Al<sub>6</sub>PN<sub>5</sub> (P31m) | GGA-PBE | energy of mixing from AlN and AlP in the P63mc structure: 120.6 meV/atom